DFT results

Task: estimate the r²SCAN+rVV10 result for monoclinic (P21/c) ZrO2 with Al on 3.12% of the cation sites and H on 1.56% of the anion sites (stress-free, one quasi-random Zr31AlO63H cell) (remark: not checked against measurements).
Answer: energy relative to the polar Pca21 phase -28.1 meV per formula unit

Q: What does r²SCAN+rVV10 give for the band of the antisymmetric Si-H stretch of SiH2 bonded to Cl and Sn (one mode per cell) at the reacting site after the step SiH2Cl2(g) → SiH2Cl* + Cl* (at the two atoms of one dimer (bare Si and bare Sn)) on otherwise H-covered Si(001)-2×1 (2.4 nm² cell) (remark: not checked against measurements; the product may have lower forms)?
A: The infrared intensity (per cell, field normal to the surface) is 6.9 km/mol.

Task: estimate the HSE06 hybrid DFT result for the Si_{Hf}-La_{Zr} associate in ordered Hf₀.₅Zr₀.₅O₂ (#7) (polar orthorhombic phase, Hf and Zr in alternate (001) planes, charge 0, spin 1/2, about C1 symmetry, nucleus: Zr with 7 O at 2.03 to 2.41 Å, 2.05 Å from the atom with the most spin) (remark: a lower, rearranged state exists; the isotropic part is numerically unsure by about 3 MHz; the isotropic part lacks core polarization).
Answer: principal ⁹¹Zr hyperfine value (smallest in size) 7.43 MHz, principal ⁹¹Zr hyperfine value (middle in size) 8.89 MHz and principal ⁹¹Zr hyperfine value (largest in size) 9.65 MHz

Task: estimate the r²SCAN+rVV10 result for the system of one S atom and a single unsupported 1H-MoS₂ sheet without defects (remark: r2SCAN+rVV10 missed the one such barrier measured; bonds of the sheet break open; the guest pulls one of the sheet's atoms from its place; the atom probably desorbs more easily than it passes; changing places with one of the sheet's atoms may be far easier).
Answer: barrier to pass through the sheet from where it lands 5.58 eV

Q: What does PBEsol ΔSCF on r²SCAN+rVV10 geometries give for a surface O atom (bonded to 2 Hf; accepting an H bond from N; 0.9 Å below the adsorbate-free surface's top heavy atom) beside reacted Hf(NMe2)4 (turned into C8H25HfN4 (with H from the slab, on N and O)) on aminated m-HfO₂(001) with 3.8 bridging NH₂/nm² and 3.8 bridging OH/nm² (adsorbed at an areal density of 0.95/nm²) (remark: its lab check passed, but had no case like this; the surface is metastable, as it has a lower form; other products may be lower)?
A: The core-level O 1s binding energy (from the vacuum level of the adsorbate-free surface, calibrated to one measured line) is 534.01 eV and the core-level O 1s binding-energy shift (relative to the substrate's own line) is -0.80 eV.

Task: estimate the r²SCAN on r²SCAN+rVV10 geometries result for one CO2 molecule in As₂Se₃ (amorphous) (at the minimum-energy site of one simulation cell, centre 2.54 Å from the closest atom of the guest-free glass, closest contact O···As = 2.93 Å) (remark: not checked against measurements; a learned potential made the glass).
Answer: solution energy (from the free gas, negative if bound) 0.15 eV

Task: estimate the DFT (PBEsol) result for the band of the C-O stretch of CO bonded to W (the lower in wavenumber of 2 such; 2 modes per cell) at the reacting site after the step W(CO)6 → W(CO)5* + CO* on adsorbate-free Ru(0001) (supercell cross-section 1.0 nm²) (remark: the product may have lower forms).
Answer: mean length of the stretching bonds 1.153 Å

Q: What does r²SCAN+rVV10 give for the reaction O-H* + O-SbCl2* → (O)2SbCl* + HCl (later ligand exchange; following O-H* + SbCl3 → O-SbCl2* + HCl; the grafted Sb is bonded to one O of the surface) on amorphous SiO₂ with 4.1 OH/nm² (periodic surface cell, 1.45 nm²) (remark: one patch of a glass that a learned potential made)?
A: The zero-point correction to the activation barrier is -0.01 eV and the zero-point correction to the reaction energy (to the separated products) is -0.14 eV.

Q: What does HSE06 ΔSCF give for a Zn atom (bonded to 3 O at 1.99 to 2.10 Å and 1 Ga at 2.46 Å; 1.8 Å from the defect's centre; 3.9 Å into the amorphous InGaZnO4 from the interface) at an O vacancy (charge 0; 3.9 Å into the amorphous InGaZnO4 from the interface) in a stack of amorphous Al₂O₃/amorphous InGaZnO₄ heterostructure (remark: atoms' shifts narrowly missed their lab check; one small model of the interface; includes a wider rearrangement of the stack)?
A: The core-level Zn 2p binding-energy shift (relative to the mean line inside the amorphous InGaZnO4 without the defect) is -0.35 eV.

Task: estimate the optB88-vdW//rev-vdW-DF2 result for the bond scission of adsorbed Al(CH₃)₂F that gives Al(CH₃)₂* and F* on platinum (111) (remark: the same calculation in rev-vdW-DF2 missed its lab check; the barrier may be far too high, as the path may not begin at the reactant's lowest pose; a reactant or product has no intact minimum).
Answer: energy of the transition state relative to the gas-phase reactant -0.67 eV

Task: estimate the r2SCAN meta-GGA result for vacancy-mediated Ru diffusion in Ti (#194) (substitutional on the Ti site, paired with V_Ti) (remark: not checked against measurements).
Answer: solute-vacancy binding energy (positive if they attract) 0.28 eV

Q: What does r²SCAN+rVV10 give for the band of the scissor of CH2 bonded to two C (2 modes per cell) at the reacting site after the step Ru(chd)(CO)3 → Ru(chd)(CO)2* + CO (chd = 1,3-cyclohexadiene) on β-Si3N4(0001) with 6.0 NH2 and 6.0 NH per nm² (1.5 nm² cell) (remark: the product may have lower forms)?
A: The share of the named motion in the band is 80 %.

Q: What does PBEsol ΔSCF on HSE06 geometries give for an O atom (bonded to 1 H at 0.98 Å, 1 Zr at 2.25 Å and 2 Hf at 2.27 Å; bonded to the added H; 4.4 Å into the amorphous Hf0.5Zr0.5O2 from the SiO2/Hf0.5Zr0.5O2 interface nearest the channel's upper face) at interstitial H (charge +1; 4.9 Å into the amorphous Hf0.5Zr0.5O2 from the SiO2/Hf0.5Zr0.5O2 interface nearest the channel's upper face) in a stack of Hf₀.₅Zr₀.₅O₂/SiO₂ (IL)/Si(001) (remark: atoms' shifts narrowly missed their lab check; one small model of the interface; a final state kept from drawing electrons into an empty level; includes this model's interface dipole)?
A: The core-level O 1s binding-energy shift (relative to the mean line inside the amorphous SiO2 on the channel's upper face without the defect) is 0.31 eV, the initial-state part of the O 1s shift (relative to the mean line inside the amorphous SiO2 on the channel's upper face without the defect) is 1.01 eV and the final-state (screening) part of the O 1s shift (relative to the mean line inside the amorphous SiO2 on the channel's upper face without the defect) is -0.70 eV.

Q: What does ωB97M-V/SMD//B3LYP-D4 give for aqueous-phase scission of the silicon–germanium bond in Si(GeH₃)(OH)F-GeH₃ (a molecular model for SiGe) by the OH⁻ ion (associative pathway, 3 additional explicit waters, etchant concentration 1 mol/L) (remark: this method missed its lab check; ωB97M-V's barriers for Ge and SiGe are far above those from measured etch rates)?
A: The Gibbs energy barrier at 25 °C (largest rise from the reactants or any minimum reached first) is 43.4 kJ/mol, the log10 of the Eyring rate per bond in s⁻¹ (25 °C, 1 mol/L of etchant) is 5.2 and the log10 of the second-order Eyring rate constant per bond in L mol⁻¹ s⁻¹ (25 °C, dilute limit) is 8.9.

Q: What does r2SCAN meta-GGA give for the S_{O}-Na_{Zn} associate in ZnO (charge +1, C1 symmetry, local vibrational mode: the highest of 3 found about its light atoms, mainly a stretch of O-S)?
A: The share of the mode's kinetic energy (on an O 1.72 Å from the defect's S) is 0.60, the share of the mode's kinetic energy (on the defect's S) is 0.28 and the angle of the motion from the c axis (for the defect's S) is 88 degrees.

Task: estimate the PBE0-D3(BJ)//ωB97X-D3(BJ) result for the gas-phase dissociative electron attachment e⁻ + S(NMe2)2 → S(NMe2)⁻ + NMe2 (remark: not checked against measurements).
Answer: thermochemical threshold energy at 0 K 0.93 eV

Q: What does BEEF-vdW on rev-vdW-DF2 geometries give for an ordered monolayer of the thiol C6HF5S (R-SH → RS* + ½ H2, R = pentafluorophenyl) on bare Al(111) (2.9 molecules per nm², 1 per cell) (remark: not checked against measurements; a thicker slab binds a little more weakly)?
A: The reaction energy per molecule (from the uncoated surface and the gas, negative if favourable) is -1.34 eV.

Task: estimate the r2SCAN meta-GGA result for an excess Y atom dissolved in OSG (SiCOH) with 1 methyl : 3 Si (charge state q = +2, lowest-energy site per supercell, averaged over supercells) (remark: this method missed its lab check; the glass is a bond-switching model).
Answer: distance from Y to its nearest atom 2.14 Å

Task: estimate the r²SCAN ΔSCF on HSE06 geometries result for an O atom (bonded to 3 Zr at 1.96 to 2.27 Å; 1.7 Å from the defect's centre; 0.5 Å into the amorphous ZrO2 from the interface) at an O vacancy (charge +2; 0.9 Å into the amorphous Al2O3 from the interface) in a stack of amorphous ZrO₂/amorphous Al₂O₃ heterostructure (remark: atoms' shifts narrowly missed their lab check; one small model of the interface; includes a wider rearrangement of the stack; atoms move off their sites).
Answer: core-level O 1s binding-energy shift (relative to the mean line inside the amorphous ZrO2 without the defect) 0.34 eV

Q: What does r2SCAN meta-GGA give for the 11 non-hydroxyl O atoms (those within 4 Å of the defect) at interstitial H (charge -1; as a hydroxyl; nearest metals In at 2.3 Å, Zn at 2.3 Å, Zn at 2.6 Å, In at 2.7 Å and In at 2.8 Å) in a-InGaZnO (In:Ga:Zn = 3:1:1) (remark: not checked against measurements; a learned potential made the glass; it may ionize in a larger cell; metals trap two of the electrons, and in HSE06 such forms are almost never as stable as charge +1; without the cell's charged background, about 0.2 eV higher per unit of positive charge)?
A: The mean initial-state O 1s binding-energy shift (relative to the same atoms without the defect) is -0.07 eV.

Task: estimate the harmonic transition-state theory on r²SCAN+rVV10//rev-vdW-DF2 result for (CH₃)₂NNH₂* → CH₃N(CH₂)NH₂* + H* on Mo(110) precovered with 8.0 Cl/nm² (cell cross-section 1.12 nm^2) (remark: the same calculation in rev-vdW-DF2 missed its lab check on clean surfaces' barriers; the layer rearranges into a higher form than its reference, and a lower one may exist; the barrier may be too high, as the path starts above the reactants' lowest state; may be too fast, as any rise to the separated fragments isn't counted).
Answer: log10 of the forward rate constant in s⁻¹ (200 °C) 1.9, log10 of the forward rate constant in s⁻¹ (300 °C) 3.5 and log10 of the forward rate constant in s⁻¹ (400 °C) 4.7

Q: What does r²SCAN+rVV10 give for a slab model of the tetragonal Hf₀.₅Zr₀.₅O₂ (101) surface (P42/nmc, free-standing, 6 cation layers) (indexed on a 3.6 × 3.6 × 5.2 Å cell, Hf and Zr in alternate planes, bare, doped with 1 Y for Hf and 1 interstitial H per 45 Å² cell, dopants in the second cation layer) (remark: not checked against measurements; the doped film is only metastable)?
A: The mean change on doping in the bond vectors of cation layer 1 (counted from the face near the dopants) is 0.43 Å, the mean change on doping in the bond vectors of cation layer 2 (counted from the face near the dopants) is 0.36 Å, the mean change on doping in the bond vectors of cation layer 3 (counted from the face near the dopants) is 0.12 Å, the mean change on doping in the bond vectors of cation layer 4 (counted from the face near the dopants) is 0.04 Å, the mean change on doping in the bond vectors of cation layer 5 (counted from the face near the dopants) is 0.02 Å and the mean change on doping in the bond vectors of cation layer 6 (counted from the face near the dopants) is 0.02 Å.

Task: estimate the r²SCAN with semicore states result for an O atom (bonded to 1 In, 2 Ga and 1 Zn at 1.88 to 2.29 Å) in a-InGaZnO (In:Ga:Zn = 2:1:2) (pristine, quenched model 5) (remark: such values missed their lab check; a learned potential made the glass).
Answer: quadrupole coupling C_Q of ¹⁷O 1.29 MHz

Task: estimate the LAK on r²SCAN geometries result for a Ga atom (bonded to 4 O; 3.99 Å from the defect) at an O vacancy (charge +2; the missing O was bonded to 3 In and 1 Zn; nearest metals Zn at 2.1 Å, In at 2.2 Å, In at 2.4 Å, In at 2.6 Å and In at 3.5 Å) in a-InGaZnO (In:Ga:Zn = 2:1:3) (remark: such values missed their lab check; a learned potential made the glass; includes a lasting rearrangement of the glass).
Answer: quadrupole coupling C_Q of ⁷¹Ga 27.5 MHz

Q: What does PBE0-D3(BJ)/SMD//B3LYP-D4 give for the aqueous oxidation of the Si-H bond of Si(OSiH3)3-H (a cluster model of silicon's native oxide) by Cl2 (3 further explicit waters, etchant at 1 mol/L, one-step oxidation) (remark: this method missed its lab check)?
A: The Gibbs energy of the reactant complex relative to the separated reactants (25 °C) is 37.6 kJ/mol, the Gibbs energy of the transition state relative to the separated reactants (Si-O forms, H-Cl forms, Si-H breaks, Cl-Cl breaks and H transfer, 25 °C) is 62.5 kJ/mol and the Gibbs energy of the product complex relative to the separated reactants (25 °C) is -302.4 kJ/mol.

Task: estimate the r2SCAN meta-GGA result for Si3Ge (P-4m2) with P on 0.521% of the Si sites (1.9×10²⁰ cm⁻³) (ordered alloy, periodic array of neutral dopants, site beside 4 Si, at the undoped r2SCAN lattice, site symmetry -42m, no spin-orbit coupling) (remark: not checked against measurements; another form is close in energy, and other methods may prefer it).
Answer: dopant scattering potential for electrons (rms matrix element times cell volume, between states 0.40 Å⁻¹ apart and 0.20 eV from the band edge) 22 eV Å³

Q: What does r²SCAN with a full core hole give for an O atom (neighbours Ga at 1.83 Å (which has 4 O), Zn at 1.93 Å (4 O), Zn at 1.97 Å (5 O)) in amorphous gallium zinc oxide with an atomic Ga:Zn ratio of 1:1 (defect-free, melt-quenched sample 1, broadened by 1 eV, energy scale aligned to the experimental peak of ZnO) (remark: such values missed their lab check; a learned potential made the glass)?
A: The onset of the O K-edge absorption (where the cross-section reaches 0.25 Mb) is 532.28 eV, the centroid of the O K-edge absorption (over 528 to 548 eV) is 538.50 eV, the peak energy of the O K-edge absorption (1st of 2 peaks) is 534.9 eV and the peak energy of the O K-edge absorption (2nd of 2 peaks) is 538.0 eV.

Task: estimate the PBEsol ΔSCF on r²SCAN+rVV10 geometries result for a C atom (in C5H7O2; bonded to H and 2 C) of reacted acetylacetone (enol) (split into C5H7O2 (on Ti) and H (on O)) on bare r-TiO₂(110) (rutile phase) (adsorbed at an areal density of 0.87/nm²) (remark: not checked against measurements; other products may be lower).
Answer: core-level C 1s binding-energy shift (relative to C bonded to H and 2 C in gaseous Hacac) -0.12 eV

Q: What does r²SCAN+rVV10 give for Zn(C2H5)2 adsorbed on the clean (110) surface of RuO₂ (associative (non-dissociative) adsorption at 0.85 nm⁻²) (remark: the slab's magnetism is unchecked; the slab's magnetism is probably much exaggerated; at best metastable, as a reacted form is lower in r2SCAN+rVV10)?
A: The deformation energy of the surface is 0.18 eV, the deformation energy of the adsorbate is 0.57 eV, the interaction energy of the deformed adsorbate and surface is -2.46 eV and the nonlocal dispersion term of the adsorption energy is -0.65 eV.

Task: estimate the RPBE result for Mn at the Σ9 (221)[1-10] symmetric tilt grain boundary in fcc Rh (1.15 solute atoms per nm²) (remark: the same calculation in r2SCAN missed its lab check).
Answer: segregation energy from its most stable site in bulk Rh (negative if bound) (most stable site) -0.08 eV

Q: What does HSE06 + one-dimensional multiphonon theory give for Cu on Sn's site in rutile SnO2 (P42/mnm) (net spin 3 μB at charge 0 and 2 μB at charge -1) (remark: the spin is unsure; from an extrapolated curve; near or past the s-wave limit, so it only shows fast capture; such values missed their lab check badly, and real capture can be far faster)?
A: The direct multiphonon capture cross-section at 300 K (hole capture at charge -1) is 1.4e-12 cm², the direct multiphonon capture cross-section at 150 K (hole capture at charge -1) is 3.1e-12 cm², the direct multiphonon capture cross-section at 450 K (hole capture at charge -1) is 8.1e-13 cm², the direct multiphonon capture coefficient at 300 K (hole capture at charge -1) is 1.4e-05 cm³/s and the activation energy of the capture cross-section near 300 K (hole capture at charge -1) is -0.03 eV.

Q: What does rev-vdW-DF2 give for Zr(CH3O)(MeCp)2(CH2) adsorbed on Si-terminated ZrSi2(021) (axes c < a < b) (remark: this method missed its lab check)?
A: The formation energy (against Zr(s), CH4(g), H2O(g) and H2(g)) is 9.49 eV.